When neutral Ni on the W site in CoNi2W (space group No. 119) (supercell size: 32 atoms) is calculated with r2SCAN meta-GGA, the mean outward shift of the defect site's first shell of neighbours is -0.022 Å and the largest shift of a host atom is 0.046 Å. We ran r2SCAN meta-GGA on neutral Ir on the Ni site in Al4Cu2IrNi (space group No. 35) (supercell size: 32 atoms) and found that its mean outward shift of the defect site's first shell of neighbours is 0.026 Å and its largest shift of a host atom is 0.066 Å. We ran r2SCAN+rVV10 on a neutral Zr vacancy (next to 6 Se) in ZrPtSe2Te2 (space group P3m1) (36-atom cell) and found that its mean outward shift of the defect site's first shell of neighbours is 0.068 Å and its largest shift of a host atom is 0.517 Å. When a neutral Ag vacancy (site 4 of 5) in PtAg15 (space group P-6m2) (32-atom cell) is calculated with DFT (PBEsol), the mean outward shift of the defect site's first shell of neighbours is -0.019 Å and the largest shift of a host atom is 0.061 Å. When a neutral missing Ti atom (site 1 of 2) in AlC2SiTi4 (space group No. 187) (supercell size: 32 atoms) is calculated with r2SCAN meta-GGA, the mean outward shift of the defect site's first shell of neighbours is 0.078 Å and the largest shift of a host atom is 0.153 Å. We ran r2SCAN meta-GGA on a neutral Ge vacancy in HfGeSiN4 (space group I212121) (28-atom cell) (remark: doubtful: the cell, or its vacuum, may be too small for this result) and found that its mean outward shift of the defect site's first shell of neighbours is 0.418 Å and its largest shift of a host atom is 1.071 Å. When a neutral missing P atom (site 1 of 2) in Mg2NaP2Rb (space group No. 99) (supercell size: 24 atoms) is calculated with r2SCAN meta-GGA, the mean outward shift of the defect site's first shell of neighbours is -0.035 Å and the largest shift of a host atom is 0.216 Å. We ran r2SCAN meta-GGA on a neutral missing Al atom in AlGeLaO5 (space group No. 15) (supercell size: 48 atoms) and found that its mean outward shift of the defect site's first shell of neighbours is 0.267 Å and its largest shift of a host atom is 0.822 Å. When a neutral Hg-on-Te antisite (next to 2 Cd and 2 Hg) in BeCd2HgTe4 (space group Pmm2) (32-atom cell) is calculated with r2SCAN meta-GGA, the mean outward shift of the defect site's first shell of neighbours is -0.053 Å and the largest shift of a host atom is 0.850 Å. When a neutral missing Be atom in BeCd2MgTe4 (space group No. 8) (supercell size: 48 atoms) is calculated with r2SCAN meta-GGA, the mean outward shift of the defect site's first shell of neighbours is 0.080 Å and the largest shift of a host atom is 0.288 Å. When a neutral Cd vacancy (site 4 of 5) in Cd5ZnS3Se3 (space group Pm) (24-atom cell) is calculated with r2SCAN meta-GGA, the mean outward shift of the defect site's first shell of neighbours is -0.077 Å and the largest shift of a host atom is 0.159 Å. When a neutral missing Te atom (site 1 of 3) in GaSbTe3 (space group No. 2) (supercell size: 30 atoms) is calculated with r2SCAN+D3(BJ), the mean outward shift of the defect site's first shell of neighbours is 0.166 Å and the largest shift of a host atom is 1.605 Å.